CoPtAgCu (space group Pmm2, No. 25), on the lattice of CoNiAgCu by DFT (r2SCAN) => density of states within about 0.2 eV of the Fermi level 0.487 states/eV per atom, mean Fermi velocity 5.050 10⁵ m/s, spin polarisation near the Fermi level -36.75 %, shear modulus (Hill average) 71.45 GPa, Young's modulus (Hill average) 197.6 GPa, largest spin moment on one atom 2.030 μB
Yb$_{2}$O$_{2}$Te (space group P$\bar{3}$m1, No. 164), at 3 GPa by LAK => mean electron mass 0.37 m_e